First-principles data

At the r2SCAN+rVV10 level, rhombohedral RbTbS2(10-14) deposited on cubic InP(110) shows a work of separation of 0.63 J m⁻², a shortest film–substrate distance of 2.63 Å and an interface dipole barrier of -1.35 eV. According to r2SCAN+rVV10 with HSE06 band edges, monoclinic MoO2(010)/rhombohedral Bi2Se3(0001) (remark: this method failed a lab check: a barrier's change between two metals on one substrate) has a p-type barrier height of 0.11 eV. According to a dielectric-dependent hybrid with spin–orbit coupling, the interface of K0.5Na0.5Ta0.5Sb0.5O3 with LaAlO3 grown on LSAT(001) has a VBO (K0.5Na0.5Ta0.5Sb0.5O3 relative to LaAlO3) of -0.670 eV, a computed energy gap of K0.5Na0.5Ta0.5Sb0.5O3 of 5.485 eV and a computed energy gap of LaAlO3 of 5.449 eV. At the r2SCAN with HSE06 band edges level, HfGe2 on ZnSe(110) (remark: this method failed a lab check: a barrier's change between two contacts on one III–V crystal; this method failed a lab check: a barrier's change between two nitrides or other such compounds on Si or Ge) shows an n-type barrier height of 0.87 eV and a p-type barrier height of 1.43 eV. At the r2SCAN+rVV10 with HSE06 band edges level, pyrochlore La2Sn2O7(100) deposited on tetragonal ZrO2(001) shows a VBO (La2Sn2O7 relative to ZrO2) of -1.01 eV and a CBO (La2Sn2O7 relative to ZrO2) of -2.26 eV. According to r2SCAN, a film of largely disordered AlPd on amorphous HfO2, with 7 interfacial O atoms per nm² (remark: a learned potential made the glass) has a separated-electrode WF of 5.288 eV. According to r2SCAN+rVV10, defect chalcopyrite ZnAl2Te4(100) deposited on orthorhombic In4Se3(010) has a work of separation of 0.11 J m⁻², a shortest film–substrate distance of 3.16 Å and an interface dipole barrier of -0.84 eV. At the r2SCAN+rVV10 level, cubic MgPd(100) deposited on trigonal SrMg2Bi2(10-11) shows a shortest film–substrate distance of 2.48 Å and an interface dipole barrier of 1.28 eV. According to r2SCAN, a film of Sn3W on amorphous Al2O3 (remark: a learned potential made the glass; this method failed a lab check: effective work function on HfO₂) has an effective work function (EWF) of 4.323 eV. At the r2SCAN+rVV10 level, R-3m PtCoO2(01-12) on P-3m1 HfS2(0001) shows a shortest film–substrate distance of 2.45 Å and an interface dipole barrier of -0.24 eV. According to r2SCAN with HSE06 band edges, a film of largely disordered Ca3Mo on amorphous Al2O3 (remark: a learned potential made the glass; doubtful) has a p-type barrier height of 5.364 eV. At the r2SCAN+rVV10 level, P63/mmc Ru(10-10) on Pca21 ZrO2(100) shows a shortest film–substrate distance of 1.99 Å and an interface dipole barrier of 0.18 eV. At the r2SCAN with HSE06 band edges level, Ho on 4H-SiC(0001) (remark: this method failed its lab check; 4f levels left out) shows an n-type barrier height of 1.36 eV and a p-type barrier height of 1.77 eV. According to HSE06, I-42d AgInS2(110) on F-43m BeTe(110) (remark: not checked against measurements) has a VBO (AgInS2 relative to BeTe) of -0.98 eV and a CBO (AgInS2 relative to BeTe) of -1.90 eV. According to r2SCAN, O solute in Co at 750 K has an E_seg,min of -1.399 eV and a solute misfit volume of 9.694 Å^3. At the r2SCAN+rVV10 level, CrB-structured YSi(010) with an Ag(111) overlayer shows a film–substrate separation of 2.57 Å.